BLYP gives Zr3WRu2Si3 (Amm2) a density of electronic states g(E) within roughly 0.2 eV on either side of the Fermi level of 0.395 states/eV per atom.